When the (010) Ga2SeTe2 surface (Cc, no. 9) (thickness t = 14.0 Å) is calculated with PBEsol, the surface energy is 0.46 J/m².

When a neutral vacant Cs site in Cs2NaMnH6 (P-3m1, no. 164) (30-atom host supercell) is calculated with GAM, the net μ_spin per cell is 11 μB and the highest spin magnetic moment among all atomic sites is 3.644 μB.

We ran PBEsol on Ga on the Ir site in A15 Nb3Ir (with 25% gallium) and found that its DOS near E_F (about ±0.4 eV) is 0.882 states/eV per atom.

We ran BLYP on MgHf2Zr (P4mm) and found that its DOS near E_F (about ±0.4 eV) is 0.919 states/eV per atom.

We ran PET-OMat-S (machine-learned potential) on Cu8Si (I4/mmm, no. 139) and found that its compression modulus is 144 GPa.

When Co10NiPtAl4 (Imm2, no. 44) is calculated with N12 (remark: doubtful: it includes the strain energy of another functional's geometry), the E_form is -0.28 eV atom⁻¹.

When the (110) WMo2Cr surface (F-43m, no. 216) (thickness t = 8.7 Å) is calculated with r2SCAN (remark: doubtful), the surface energy is 3.08 J/m².

We ran optB86b-vdW on the (110) RuIrO4 surface (I41md, no. 109) (thickness t = 11.2 Å) and found that its electron work function is 6.01 eV.